Simulation summary

compound; symmetry; system; method; remark; oxygen 1s core-electron binding energy minus its value at the same site in the defect-free lattice [eV]; O 1s XPS chemical shift vs. the mean of all oxygen sites in the defect-free crystal [eV]
monoclinic InGaZnO4; #10; oxygen divacancy (v_O–v_O), Ga and Zn ordered in rows, charge 0, on the O site with 2 Ga at 1.88 to 2.15 Å and 2 Zn at 1.97 Å, atom: O with 2 Ga at 1.92 to 1.95 Å and 2 Zn at 2.03 to 2.25 Å, 2.6 Å from the defect; HSE06 ΔSCF on r2SCAN geometries; such values missed their lab check; -0.17; 0.10